Relaxed structures from a DFT study of interstitial O near the interface of HfO2 on Si(001)

They can include metastable forms and reference structures, such as a clean host or a free molecule. Learned potentials proposed many of the starting structures, and made any amorphous part.

A periodic cell (H4Hf39O91Si104, charge -2), relaxed in r2SCAN:
238
Lattice="10.8885 0 0 0 10.8885 0 -0.3885 -0.5417 31.6355" pbc="T T T"
O 1.167 9.301 0.225
O 1.16 4.128 0.278
Si 0.348 10.713 0.279
Si 7.487 8.299 0.433
Si 5.271 10.672 0.434
Si 2.425 3.12 0.576
Si 10.839 5.17 0.669
Si 2.287 8.219 0.739
Si 7.39 3.12 0.794
Si 5.795 4.926 0.754
O 9.769 10.502 0.917
Si 1.332 1.365 1.737
Si 6.439 1.286 1.882
Si 9.265 4.003 1.938
Si 9.024 9.393 1.868
Si 3.849 9.483 1.916
Si 3.935 4.137 1.979
Si 1.068 6.727 2.021
Si 6.6 6.734 1.957
Si 2.528 0.008 3.247
Si 10.68 2.566 3.157
Si 10.545 8.14 3.237
Si 5.145 2.641 3.316
Si 2.516 5.431 3.33
Si 8.011 5.444 3.328
Si 5.186 8.084 3.273
Si 7.81 10.814 3.274
Si 9.286 1.271 4.569
Si 1.121 3.983 4.575
Si 6.579 4.037 4.607
Si 1.087 9.516 4.558
Si 3.826 1.309 4.706
Si 3.832 6.783 4.693
Si 9.321 6.788 4.708
Si 6.51 9.46 4.658
Si 7.96 2.667 5.94
Si 5.195 -0.055 6.021
Si 10.631 -0.049 5.964
Si 2.462 2.682 6.004
Si 5.218 5.397 5.989
Si 10.701 5.379 5.969
Si 7.92 8.139 6.001
Si 2.449 8.161 5.966
Si 1.1 1.313 7.337
Si 6.598 1.313 7.338
Si 9.315 4.031 7.312
Si 6.578 6.768 7.347
Si 3.852 4.04 7.357
Si 1.147 6.755 7.35
Si 3.824 9.482 7.351
Si 9.293 9.486 7.36
Si 2.482 -0.034 8.672
Si 7.945 -0.036 8.714
Si 5.231 2.673 8.688
Si 10.659 2.69 8.685
Si 2.516 5.413 8.718
Si 7.971 5.411 8.651
Si 5.202 8.118 8.681
Si 10.659 8.114 8.693
Si 3.841 1.309 10.04
Si 6.616 4.069 10.009
Si 1.157 9.484 10.034
Si 9.317 1.339 10.056
Si 1.138 4.036 10.065
Si 9.313 6.741 10.061
Si 3.892 6.763 10.081
Si 6.555 9.479 10.054
Si 5.186 -0.039 11.396
Si 10.713 -0.018 11.363
Si 2.508 2.67 11.411
Si 7.978 2.745 11.367
Si 5.272 5.388 11.4
Si 10.695 5.407 11.426
Si 2.524 8.14 11.391
Si 7.91 8.081 11.376
Si 6.541 1.425 12.643
Si 9.319 9.482 12.611
Si 3.913 4.015 12.743
Si 1.163 1.315 12.809
Si 9.34 4.054 12.811
Si 1.226 6.75 12.758
Si 6.598 6.72 12.824
Si 3.851 9.48 12.809
Si 7.962 0.049 13.792
Si 10.667 8.139 13.944
Si 5.244 2.686 14.136
Si 2.639 5.401 14.096
Si 5.198 8.079 14.144
Si 2.517 -0.03 14.195
Si -0.144 2.725 14.174
Si 7.979 5.371 14.207
Si 6.663 9.603 15.141
Si 9.211 1.319 15.292
Si 9.461 6.766 15.406
Si 1.091 9.414 15.416
Si 1.305 4.093 15.526
Si 3.945 1.296 15.576
Si 6.576 4.017 15.599
Si 3.914 6.711 15.644
Si 8.112 8.355 16.395
Si 10.313 -0.282 16.523
Si 1.972 7.62 16.634
Si 5.551 -0.011 16.733
Si 0.334 5.877 16.695
Si 7.664 2.291 16.768
Si 2.917 2.975 16.884
Si 5.149 5.202 17.095
O 9.168 9.497 17.197
O 6.621 1.112 17.345
O 7.001 7.653 17.326
O 4.044 4.014 17.614
O 10.6 0.427 18.002
H 8.368 2.844 17.955
H 2.166 8.065 18.036
O 5.02 9.886 17.966
O -0.021 5.428 18.22
O 2.374 2.348 18.31
O 5.756 5.759 18.528
Hf 5.991 8.01 19
Hf 9.234 10.234 19.279
Hf 0.994 1.399 19.427
O 7.724 8.99 19.408
O 1.688 10.306 19.532
O 3.925 7.902 19.572
Hf 3.696 10.007 19.678
O 10.583 2.847 19.772
O 8.095 0.902 19.878
O 4.326 1.078 19.928
Hf 10.13 4.87 19.95
O 8.591 6.164 19.851
O 5.974 3.022 20.024
Hf 3.931 3.187 20.126
O 10.123 8.758 20.299
Hf 6.836 4.976 20.412
O 2.491 4.584 20.462
O 8.507 3.785 20.624
O 5.502 9.758 20.62
O 6.526 7.146 20.736
O 10.498 0.388 20.77
Hf 6.25 0.94 20.754
O 2.086 1.987 21.045
O 4.827 5.084 21.027
Hf 3.357 6.637 21.116
Hf 8.391 7.859 21.16
Hf 9.225 2.026 21.354
O 0.364 5.29 21.534
Hf 0.877 9.599 21.453
O 1.536 7.662 21.557
O 2.971 10.081 21.617
O 7.649 9.896 21.89
O 7.336 1.963 22.177
O 4.044 2.916 22.194
Hf 1.693 3.823 22.259
O 4.438 7.684 22.323
O 9.167 6.368 22.42
O -0.206 2.843 22.538
O 6.919 4.957 22.475
O 5.272 0.511 22.627
Hf 3.228 0.897 22.698
Hf 5.722 9.131 22.732
O 3.055 5.458 22.916
O 10.219 8.758 22.859
Hf 0.193 6.783 22.985
O 1.107 -0.221 23.236
Hf 5.028 4.549 23.185
O 7.435 7.968 23.246
O 9.24 0.781 23.406
O 2.07 2.276 23.661
Hf 8.645 9.763 23.711
Hf 7.864 6.012 24.008
Hf 0.235 1.501 24.061
Hf 6.817 1.506 24.09
O 0.897 5.067 24.057
O 1.691 7.753 24.313
O 3.368 -0.234 24.45
O 5.963 3.247 24.38
O 6.689 10.374 24.414
O 5.772 5.991 24.511
O 5.018 8.584 24.749
O 9.981 6.679 24.84
Hf 2.651 6.022 24.943
O 3.696 4.272 25.062
O 8.585 4.432 25.226
Hf 1.718 9.61 25.213
O 0.287 2.892 25.51
O 5.177 1.341 25.607
O 8.858 9.626 25.711
O 0.785 0.433 25.752
O 8.008 1.532 25.777
Hf 10.565 4.84 25.77
O 7.704 7.047 25.841
Hf 4.839 10.274 25.877
Hf 5.731 7.258 26.098
Hf 4.453 3.03 26.36
O 3.722 6.835 26.483
O 1.465 5.702 26.558
Hf 9.459 7.79 26.565
O 0.393 8.746 26.65
O 3.107 9.5 26.744
Hf 7.875 3.289 26.881
O 6.013 4.178 26.91
O 6.264 9.183 27.061
Hf 8.064 -0.141 27.341
Hf 0.564 1.868 27.317
O 2.594 2.737 27.316
O 9.855 3.429 27.356
O 9.946 6.028 27.527
O 9.882 0.553 27.795
O 4.586 0.301 27.942
O 7.177 1.688 28.07
Hf 2.456 6.706 28.142
O 6.185 6.716 28.12
O 9.013 8.947 28.223
O 1.558 0.268 28.397
Hf 0.032 9.78 28.586
O 3.768 5.287 28.674
O 4.804 2.934 28.795
O 7.892 4.313 28.763
Hf 3.176 9.959 28.783
Hf 5.93 4.872 28.919
Hf 10.198 4.656 29.031
O 1.672 8.503 28.968
O 0.621 2.997 29.068
O 4.32 8.336 29.145
O 6.97 -0.491 29.216
Hf 2.594 3.628 29.157
O 1.298 5.394 29.192
Hf 6.313 8.45 29.209
Hf 5.702 1.152 29.303
O -0.276 -0.366 30.377
O 7.411 7.318 30.53
O 4.388 -0.098 30.604
O 2.811 2.473 30.776
O 5.393 4.834 30.826
H 7.188 2.238 30.936
O 9.802 5.126 30.908
H 2.552 7.023 31.203
O 5.953 8.943 31.559

A periodic cell (H4Hf39O91Si104), relaxed in r2SCAN:
238
Lattice="10.8885 0 0 0 10.8885 0 -0.3885 -0.5417 31.6355" pbc="T T T"
O 6.716 9.655 0.1
O 1.207 4.142 0.265
Si 7.726 8.319 0.349
Si 0.418 10.356 0.288
Si 2.408 3.055 0.562
Si 0.018 5.21 0.643
Si 5.579 10.782 0.565
Si 5.852 4.994 0.733
Si 2.625 8.234 0.659
Si 7.483 3.224 0.798
Si 9.641 9.224 1.485
Si 1.25 1.28 1.684
Si 3.977 4.141 1.926
Si 1.239 6.798 1.9
Si 6.726 6.814 1.915
Si 4.067 9.541 1.92
Si 6.522 1.488 2.013
Si 9.352 4.061 1.955
O 8.867 10.524 2.132
Si 2.611 0.028 3.18
Si 10.755 2.61 3.165
Si 10.737 8.105 3.232
Si 7.941 0.232 3.337
Si 2.623 5.49 3.264
Si 8.081 5.493 3.319
Si 5.359 8.154 3.283
Si 5.169 2.769 3.372
Si 1.223 4.05 4.528
Si 1.204 9.556 4.534
Si 6.647 4.125 4.629
Si 3.948 6.844 4.644
Si 6.707 9.551 4.607
Si 3.88 1.344 4.671
Si 9.406 1.421 4.689
Si 9.42 6.817 4.679
Si 2.55 8.205 5.947
Si 5.308 -0.004 5.966
Si 10.747 -0.007 5.965
Si 2.538 2.733 5.982
Si 8.017 2.777 6
Si 10.786 5.416 5.954
Si 5.293 5.47 5.999
Si 8.043 8.197 5.985
Si 1.191 1.367 7.33
Si 6.659 1.367 7.332
Si 3.925 4.086 7.34
Si 9.396 4.114 7.336
Si 1.23 6.802 7.325
Si 6.667 6.841 7.327
Si 3.93 9.537 7.313
Si 9.393 9.536 7.354
Si 2.574 0.013 8.657
Si 8.013 0.002 8.703
Si 5.29 2.719 8.694
Si 10.727 2.729 8.685
Si 2.577 5.447 8.71
Si 8.035 5.479 8.665
Si 5.279 8.173 8.675
Si 10.741 8.154 8.693
Si 3.904 1.354 10.044
Si 9.377 1.378 10.045
Si 6.677 4.115 10.004
Si 1.234 9.53 10.015
Si 1.198 4.074 10.062
Si 3.955 6.805 10.059
Si 9.376 6.798 10.064
Si 6.62 9.524 10.051
Si -0.117 0.015 11.36
Si 5.24 -0.009 11.407
Si 2.554 2.704 11.423
Si 8.028 2.775 11.369
Si 5.318 5.423 11.4
Si 10.735 5.434 11.431
Si 7.957 8.121 11.393
Si 2.579 8.175 11.386
Si 6.59 1.455 12.647
Si 9.366 9.525 12.611
Si 3.949 4.06 12.747
Si 1.255 6.794 12.744
Si 1.202 1.347 12.814
Si 9.375 4.081 12.814
Si 6.633 6.751 12.829
Si 3.893 9.507 12.809
Si 7.993 0.072 13.826
Si 10.696 8.167 13.971
Si 2.655 5.436 14.114
Si 2.548 -0.013 14.207
Si -0.122 2.744 14.187
Si 5.276 2.715 14.151
Si 8.001 5.384 14.222
Si 5.223 8.101 14.16
Si 6.687 9.612 15.158
Si 9.24 1.343 15.32
Si 9.475 6.779 15.418
Si 1.127 9.434 15.441
Si 1.317 4.108 15.527
Si 3.966 1.318 15.577
Si 6.601 4.034 15.624
Si 3.925 6.743 15.66
Si 8.107 8.346 16.431
Si 10.322 -0.281 16.552
Si 0.342 5.881 16.723
Si 1.982 7.635 16.674
Si 5.552 -0.007 16.754
Si 7.679 2.302 16.811
Si 2.91 2.972 16.899
Si 5.141 5.21 17.108
O 9.175 9.489 17.194
O 6.632 1.114 17.345
O 6.967 7.648 17.316
O 4.028 4.026 17.588
O 10.573 0.433 18.016
H 8.373 2.847 18.004
O 4.993 9.886 17.953
H 2.144 8.069 18.079
O -0.018 5.422 18.229
O 2.353 2.329 18.299
O 5.735 5.759 18.535
Hf 5.96 7.993 19.024
Hf 9.213 10.22 19.29
Hf 0.975 1.387 19.445
O 7.702 8.973 19.391
O 1.649 10.28 19.517
O 3.89 7.869 19.556
Hf 3.652 9.979 19.68
O 10.556 2.829 19.768
O 8.55 6.142 19.819
O 8.066 0.883 19.862
O 4.301 1.043 19.916
Hf 10.086 4.849 19.95
O 5.949 2.998 19.998
Hf 3.914 3.154 20.162
O 10.1 8.726 20.274
Hf 6.805 4.947 20.415
O 2.453 4.537 20.459
O 8.476 3.762 20.627
O 5.466 9.709 20.597
Hf 6.223 0.885 20.744
O 6.498 7.128 20.744
O 10.468 0.363 20.77
O 4.788 5.043 21.019
O 2.061 1.948 21.053
Hf 3.309 6.591 21.105
Hf 8.371 7.836 21.154
Hf 9.185 1.999 21.355
Hf 0.836 9.554 21.446
O 0.323 5.258 21.52
O 1.493 7.623 21.548
O 2.926 10.053 21.612
O 7.6 9.877 21.868
O 7.289 1.93 22.149
O 4.029 2.858 22.205
Hf 1.636 3.783 22.256
O 4.386 7.647 22.299
O 9.108 6.322 22.387
O -0.25 2.804 22.541
O 6.873 4.931 22.461
O 5.233 0.456 22.614
Hf 3.194 0.86 22.705
Hf 5.676 9.082 22.718
O 10.145 8.708 22.817
O 3.012 5.401 22.904
Hf 0.132 6.738 22.974
Hf 4.998 4.498 23.191
O 7.394 7.947 23.239
O 1.036 -0.298 23.252
O 9.188 0.756 23.384
O 2.016 2.229 23.652
Hf 8.595 9.736 23.694
O 0.831 5.008 24.027
Hf 7.801 5.984 23.99
Hf 0.188 1.45 24.063
Hf 6.78 1.48 24.064
O 1.617 7.687 24.305
O 6.003 3.24 24.355
O 6.634 10.345 24.419
O 3.292 -0.258 24.453
O 5.687 5.973 24.479
O 4.939 8.566 24.712
O 9.898 6.624 24.807
Hf 2.591 5.94 24.909
O 3.646 4.193 25.071
O 8.512 4.391 25.178
Hf 1.639 9.553 25.189
O 0.223 2.828 25.515
O 5.115 1.344 25.578
O 7.974 1.497 25.745
Hf 10.472 4.763 25.735
O 8.82 9.584 25.679
O 0.719 0.374 25.767
O 7.609 6.993 25.837
Hf 4.8 10.267 25.835
Hf 5.628 7.23 26.067
Hf 4.34 2.968 26.428
O 1.376 5.578 26.501
O 3.616 6.783 26.461
Hf 9.373 7.735 26.532
O 0.316 8.68 26.642
O 3.064 9.432 26.704
Hf 7.756 3.278 26.831
O 5.899 4.175 26.883
O 6.193 9.169 27.012
Hf 7.993 -0.133 27.278
Hf 0.458 1.804 27.335
O 2.471 2.664 27.346
O 9.742 3.357 27.329
O 9.882 5.965 27.488
O 9.809 0.461 27.832
O 4.473 0.3 27.93
O 7.113 1.704 28.011
Hf 2.256 6.563 28.061
O 6.006 6.732 28.095
O 8.888 8.855 28.186
O 1.43 0.18 28.488
Hf -0.082 9.674 28.597
O 7.797 4.335 28.718
O 3.629 5.241 28.675
Hf 3.079 9.863 28.663
O 4.709 2.928 28.758
Hf 5.813 4.882 28.879
O 1.639 8.375 28.868
Hf 10.039 4.588 29.007
O 6.961 -0.458 29.123
O 0.484 2.923 29.084
Hf 6.372 8.478 29.137
Hf 2.464 3.565 29.177
O 1.154 5.303 29.176
Hf 5.632 1.141 29.272
O 4.437 8.605 29.399
O 7.386 7.278 30.445
O 10.339 10.143 30.457
O 4.736 0.16 30.845
O 2.756 2.379 30.752
O 5.356 4.846 30.801
O 9.773 5.102 30.91
H 7.276 2.257 30.974
H 2.924 6.912 31.225
O 1.362 8.906 31.596

A periodic cell (H4Hf39O91Si104, charge +2), relaxed in r2SCAN:
238
Lattice="10.8885 0 0 0 10.8885 0 -0.3885 -0.5417 31.6355" pbc="T T T"
O 1.153 9.322 0.247
O 1.152 4.161 0.31
Si 0.347 10.737 0.254
Si 7.496 8.347 0.418
Si 5.291 10.724 0.417
Si 2.421 3.161 0.55
Si 10.824 5.208 0.644
Si 5.816 4.944 0.719
Si 2.294 8.244 0.703
Si 7.416 3.143 0.767
O 9.783 10.549 0.945
Si 1.328 1.398 1.722
Si 6.447 1.333 1.872
Si 9.261 4.036 1.925
Si 6.6 6.769 1.946
Si 9.04 9.432 1.874
Si 3.854 9.517 1.877
Si 3.948 4.175 1.974
Si 1.071 6.76 1.992
Si 10.682 2.605 3.139
Si 2.533 0.033 3.217
Si 5.181 8.122 3.245
Si 10.558 8.17 3.228
Si 7.801 -0.027 3.264
Si 5.153 2.683 3.307
Si 2.504 5.461 3.306
Si 8.004 5.474 3.31
Si 9.295 1.296 4.539
Si 1.103 9.541 4.533
Si 1.12 4.011 4.551
Si 6.586 4.067 4.591
Si 6.514 9.489 4.631
Si 3.83 1.336 4.67
Si 3.839 6.807 4.656
Si 9.322 6.816 4.68
Si 10.636 -0.024 5.943
Si 7.96 2.697 5.926
Si 2.449 8.186 5.947
Si 5.195 -0.025 6
Si 2.464 2.711 5.979
Si 5.217 5.424 5.971
Si 10.698 5.411 5.951
Si 7.916 8.167 5.982
Si 1.114 1.33 7.302
Si 6.609 1.33 7.309
Si 3.86 4.055 7.324
Si 9.325 4.051 7.285
Si 1.155 6.774 7.323
Si 6.585 6.785 7.318
Si 3.836 9.498 7.321
Si 9.304 9.502 7.326
Si 7.968 5.427 8.642
Si 2.484 -0.013 8.659
Si 7.951 -0.02 8.702
Si 5.236 2.695 8.678
Si 10.669 2.711 8.668
Si 2.518 5.43 8.705
Si 5.207 8.14 8.67
Si 10.664 8.134 8.682
Si 3.856 1.32 10.015
Si 9.337 1.349 10.026
Si 1.154 4.041 10.042
Si 6.625 4.078 9.991
Si 9.324 6.751 10.035
Si 1.167 9.495 10.009
Si 6.572 9.486 10.031
Si 3.903 6.772 10.053
Si 5.197 -0.033 11.398
Si 10.726 -0.002 11.365
Si 2.517 2.682 11.417
Si 7.992 2.755 11.366
Si 5.277 5.403 11.402
Si 10.695 5.414 11.424
Si 7.916 8.093 11.383
Si 2.531 8.154 11.385
Si 6.563 1.423 12.628
Si 9.34 9.485 12.599
Si 3.923 4.028 12.734
Si 1.229 6.76 12.733
Si 1.178 1.319 12.804
Si 9.349 4.058 12.801
Si 6.61 6.727 12.819
Si 3.862 9.482 12.793
Si 7.979 0.051 13.837
Si 10.68 8.148 13.981
Si 2.637 5.418 14.121
Si 2.53 -0.031 14.209
Si -0.142 2.728 14.184
Si 5.269 2.701 14.152
Si 7.982 5.373 14.228
Si 5.201 8.088 14.16
Si 6.66 9.602 15.148
Si 9.23 1.333 15.32
Si 9.458 6.766 15.418
Si 1.116 9.418 15.442
Si 3.958 1.309 15.55
Si 1.293 4.094 15.513
Si 6.591 4.026 15.619
Si 3.916 6.732 15.654
Si 8.099 8.356 16.461
Si 10.323 -0.28 16.573
Si 0.337 5.876 16.742
Si 1.984 7.631 16.686
Si 5.548 -0.005 16.767
Si 7.681 2.306 16.822
Si 2.906 2.969 16.896
Si 5.143 5.214 17.123
O 9.17 9.493 17.186
O 6.63 1.118 17.327
O 6.948 7.652 17.309
O 4.023 4.029 17.544
O 4.994 9.891 17.942
O 10.592 0.423 18.026
H 8.378 2.85 18.01
H 2.171 8.056 18.089
O 0.004 5.408 18.239
O 2.345 2.303 18.26
O 5.738 5.757 18.538
Hf 5.988 7.999 19.068
Hf 9.244 10.232 19.328
O 7.75 8.964 19.381
Hf 1.013 1.4 19.478
O 1.688 10.293 19.526
O 3.927 7.89 19.565
Hf 3.691 10.003 19.705
O 10.59 2.84 19.774
O 8.592 6.139 19.826
O 8.107 0.907 19.871
O 4.358 1.062 19.915
O 6.011 3.014 20.008
Hf 10.132 4.856 19.995
Hf 3.982 3.169 20.23
O 10.146 8.736 20.295
O 2.52 4.557 20.477
Hf 6.863 4.947 20.454
O 5.529 9.716 20.587
O 8.533 3.774 20.678
O 10.508 0.375 20.787
Hf 6.271 0.896 20.765
O 6.547 7.125 20.759
O 2.124 1.976 21.06
O 4.853 5.055 21.057
Hf 3.362 6.613 21.133
Hf 8.424 7.845 21.171
Hf 9.233 2.004 21.394
O 0.394 5.282 21.542
Hf 0.889 9.575 21.468
O 1.555 7.646 21.56
O 2.982 10.065 21.62
O 7.682 9.886 21.857
O 7.329 1.941 22.18
O 4.105 2.868 22.243
Hf 1.698 3.816 22.287
O 4.449 7.674 22.316
O 9.184 6.344 22.396
O -0.187 2.833 22.544
O 6.944 4.933 22.497
O 5.282 0.447 22.62
Hf 3.239 0.861 22.739
Hf 5.744 9.102 22.738
O 10.23 8.742 22.844
O 3.074 5.441 22.921
Hf 0.207 6.773 22.993
O 1.124 -0.238 23.243
Hf 5.056 4.538 23.224
O 7.469 7.966 23.238
O 9.258 0.78 23.386
O 2.084 2.262 23.67
Hf 8.664 9.762 23.709
Hf 7.888 6.009 24.011
Hf 0.25 1.485 24.075
Hf 6.824 1.497 24.098
O 0.912 5.052 24.054
O 1.696 7.739 24.315
O 6.014 3.256 24.427
O 6.723 10.361 24.412
O 3.369 -0.262 24.465
O 5.788 5.996 24.506
O 5.037 8.58 24.736
O 9.986 6.67 24.829
Hf 2.664 6.011 24.942
O 3.715 4.261 25.06
O 8.6 4.428 25.21
Hf 1.724 9.589 25.228
O 0.3 2.879 25.515
O 5.171 1.328 25.563
O 8.908 9.625 25.701
O 0.79 0.412 25.761
O 8.035 1.526 25.761
Hf -0.317 4.822 25.761
O 7.713 7.045 25.838
Hf 4.858 10.265 25.87
Hf 5.736 7.251 26.091
Hf 4.461 3.015 26.355
O 1.468 5.681 26.546
O 3.724 6.833 26.479
Hf 9.463 7.781 26.562
O 0.421 8.71 26.681
O 3.131 9.477 26.751
Hf 7.871 3.298 26.851
O 6.004 4.193 26.906
O 6.292 9.189 27.046
Hf 8.085 -0.124 27.315
Hf 0.572 1.861 27.323
O 2.599 2.74 27.308
O 9.848 3.416 27.349
O 9.953 6.014 27.512
O 9.895 0.543 27.797
O 4.59 0.324 27.912
O 7.173 1.705 28.03
Hf 2.411 6.697 28.113
O 6.195 6.726 28.109
O 9.011 8.937 28.217
O 1.565 0.262 28.404
Hf 0.045 9.769 28.572
O 3.752 5.315 28.677
O 4.8 2.956 28.797
O 7.888 4.323 28.751
Hf 3.195 9.956 28.761
Hf 5.928 4.887 28.888
Hf 10.175 4.646 29.01
O 1.707 8.502 28.989
O 0.621 2.999 29.069
Hf 2.593 3.647 29.13
O 6.994 -0.458 29.203
O 1.278 5.395 29.188
O 4.415 8.425 29.211
Hf 6.384 8.476 29.158
Hf 5.706 1.167 29.263
O -0.291 -0.353 30.365
O 7.448 7.358 30.543
O 4.417 -0.021 30.624
O 2.817 2.513 30.78
O 5.39 4.87 30.817
H 7.251 2.257 30.93
O 9.776 5.144 30.899
H 2.556 7.04 31.177
O 5.999 9.009 31.616

A periodic cell (H4Hf39O91Si104, charge +1, net moment 1 μB), relaxed in r2SCAN:
238
Lattice="10.8885 0 0 0 10.8885 0 -0.3885 -0.5417 31.6355" pbc="T T T"
O 1.138 9.302 0.243
O 1.154 4.136 0.289
Si 0.34 10.725 0.26
Si 7.499 8.319 0.413
Si 5.286 10.693 0.414
Si 2.424 3.134 0.552
Si 10.831 5.18 0.646
Si 5.805 4.931 0.726
Si 2.283 8.227 0.704
Si 7.404 3.129 0.767
O 9.77 10.544 0.934
Si 1.334 1.377 1.715
Si 6.447 1.306 1.864
Si 9.262 4.012 1.919
Si 6.604 6.746 1.933
Si 9.033 9.412 1.853
Si 3.851 9.492 1.877
Si 3.942 4.15 1.958
Si 1.071 6.735 1.992
Si 10.683 2.578 3.133
Si 2.532 0.013 3.215
Si 5.184 8.097 3.24
Si 10.555 8.151 3.215
Si 7.806 -0.057 3.256
Si 5.15 2.659 3.295
Si 2.512 5.439 3.303
Si 8.008 5.455 3.304
Si 9.289 1.28 4.537
Si 1.119 3.994 4.544
Si 1.096 9.524 4.526
Si 6.581 4.049 4.581
Si 6.509 9.469 4.627
Si 3.83 1.317 4.666
Si 3.835 6.792 4.654
Si 9.322 6.799 4.673
Si 10.635 -0.042 5.937
Si 7.958 2.679 5.919
Si 10.698 5.392 5.947
Si 2.449 8.171 5.942
Si 5.196 -0.045 5.997
Si 2.462 2.693 5.974
Si 5.217 5.406 5.965
Si 7.917 8.149 5.977
Si 1.106 1.319 7.301
Si 6.601 1.32 7.308
Si 3.853 4.044 7.323
Si 9.316 4.041 7.282
Si 1.149 6.762 7.32
Si 6.578 6.773 7.314
Si 3.827 9.488 7.32
Si 9.297 9.491 7.326
Si 7.964 5.415 8.637
Si 2.481 -0.025 8.657
Si 7.947 -0.032 8.699
Si 5.231 2.682 8.675
Si 10.664 2.698 8.664
Si 2.513 5.417 8.702
Si 5.202 8.127 8.665
Si 10.659 8.122 8.679
Si 3.845 1.315 10.018
Si 9.326 1.343 10.028
Si 1.143 4.035 10.042
Si 6.615 4.071 9.992
Si 9.312 6.745 10.035
Si 1.159 9.489 10.01
Si 6.56 9.48 10.031
Si 3.894 6.766 10.053
Si 5.189 -0.04 11.395
Si 10.718 -0.01 11.362
Si 2.509 2.675 11.414
Si 7.983 2.747 11.364
Si 5.27 5.395 11.398
Si 10.687 5.406 11.42
Si 2.524 8.147 11.383
Si 7.908 8.085 11.38
Si 6.551 1.42 12.631
Si 9.325 9.484 12.6
Si 3.91 4.026 12.736
Si 1.215 6.759 12.734
Si 1.166 1.317 12.805
Si 9.338 4.054 12.803
Si 6.597 6.722 12.82
Si 3.852 9.479 12.796
Si 7.967 0.046 13.829
Si 10.668 8.144 13.976
Si 5.255 2.695 14.148
Si 2.626 5.414 14.116
Si 2.521 -0.033 14.207
Si -0.15 2.725 14.183
Si 7.973 5.369 14.224
Si 5.193 8.084 14.158
Si 6.658 9.595 15.152
Si 9.221 1.325 15.316
Si 9.45 6.761 15.42
Si 1.105 9.414 15.439
Si 1.289 4.089 15.519
Si 3.949 1.303 15.559
Si 6.58 4.021 15.617
Si 3.906 6.726 15.654
Si 8.096 8.349 16.451
Si 10.315 10.603 16.567
Si 0.327 5.868 16.736
Si 1.972 7.624 16.68
Si 5.542 -0.011 16.761
Si 7.671 2.299 16.812
Si 2.901 2.965 16.894
Si 5.136 5.208 17.119
O 9.165 9.489 17.192
O 6.621 1.112 17.332
O 6.952 7.648 17.318
O 4.019 4.021 17.558
O 4.993 9.887 17.949
O 10.586 0.421 18.023
H 8.369 2.845 18
H 2.155 8.053 18.084
O -0.008 5.409 18.239
O 2.342 2.308 18.27
O 5.731 5.754 18.537
Hf 5.981 7.999 19.057
Hf 9.236 10.229 19.322
O 7.738 8.966 19.39
Hf 1.003 1.397 19.47
O 1.682 10.292 19.528
O 3.919 7.89 19.568
Hf 3.686 10.002 19.702
O 10.581 2.838 19.774
O 8.586 6.14 19.833
O 8.098 0.903 19.875
O 4.346 1.063 19.917
O 5.998 3.013 20.014
Hf 10.125 4.855 19.991
Hf 3.965 3.171 20.214
O 10.135 8.736 20.299
Hf 6.852 4.95 20.449
O 2.508 4.56 20.475
O 5.518 9.721 20.595
O 8.522 3.772 20.67
O 10.5 0.374 20.785
Hf 6.261 0.902 20.766
O 6.537 7.125 20.755
O 2.111 1.976 21.058
O 4.842 5.057 21.053
Hf 3.356 6.615 21.133
Hf 8.41 7.845 21.172
Hf 9.226 2.004 21.389
O 0.383 5.281 21.543
Hf 0.882 9.577 21.467
O 1.546 7.646 21.56
O 2.975 10.065 21.621
O 7.671 9.884 21.865
O 7.325 1.941 22.182
O 4.085 2.876 22.234
Hf 1.693 3.816 22.285
O 4.443 7.673 22.319
O 9.176 6.347 22.403
O -0.196 2.833 22.543
O 6.934 4.935 22.494
O 5.273 0.457 22.622
Hf 3.229 0.864 22.734
Hf 5.734 9.107 22.741
O 3.065 5.442 22.922
O 10.225 8.744 22.851
Hf 0.2 6.773 22.994
O 1.118 -0.233 23.239
Hf 5.045 4.539 23.219
O 7.458 7.963 23.24
O 9.251 0.777 23.39
O 2.076 2.264 23.67
Hf 8.655 9.759 23.712
Hf 7.88 6.006 24.014
Hf 0.242 1.487 24.073
Hf 6.818 1.495 24.101
O 0.905 5.053 24.057
O 1.691 7.74 24.315
O 5.995 3.249 24.415
O 6.712 10.36 24.412
O 3.365 -0.257 24.464
O 5.783 5.992 24.508
O 5.028 8.578 24.74
O 9.981 6.669 24.833
Hf 2.657 6.012 24.947
O 3.708 4.263 25.064
O 8.594 4.425 25.216
Hf 1.718 9.59 25.229
O 0.294 2.879 25.514
O 5.171 1.327 25.579
O 8.891 9.622 25.704
O 0.783 0.413 25.758
O 8.025 1.524 25.766
Hf 10.568 4.824 25.766
O 7.708 7.043 25.838
Hf 4.847 10.263 25.877
Hf 5.733 7.25 26.095
Hf 4.458 3.016 26.36
O 3.722 6.832 26.481
O 1.465 5.686 26.553
Hf 9.459 7.779 26.566
O 0.41 8.716 26.672
O 3.119 9.479 26.751
Hf 7.871 3.291 26.863
O 6.008 4.186 26.906
O 6.28 9.182 27.051
Hf 8.077 -0.134 27.325
Hf 0.568 1.859 27.323
O 2.595 2.734 27.309
O 9.85 3.417 27.351
O 9.947 6.014 27.517
O 9.888 0.543 27.797
O 4.585 0.31 27.922
O 7.172 1.694 28.042
Hf 2.427 6.698 28.126
O 6.191 6.719 28.11
O 9.01 8.937 28.219
O 1.561 0.26 28.399
Hf 0.039 9.769 28.576
O 3.756 5.301 28.674
O 4.8 2.944 28.788
O 7.888 4.314 28.755
Hf 3.186 9.953 28.772
Hf 5.928 4.879 28.896
Hf 10.183 4.646 29.017
O 1.691 8.5 28.985
O 0.62 2.994 29.068
Hf 2.593 3.636 29.138
O 6.982 -0.473 29.206
O 1.283 5.391 29.19
O 4.376 8.383 29.182
Hf 6.355 8.462 29.175
Hf 5.703 1.159 29.274
O -0.285 -0.359 30.367
O 7.436 7.333 30.528
O 4.403 -0.058 30.613
O 2.817 2.486 30.77
O 5.386 4.849 30.814
H 7.231 2.244 30.924
O 9.783 5.131 30.901
H 2.543 7.03 31.171
O 5.984 8.974 31.584
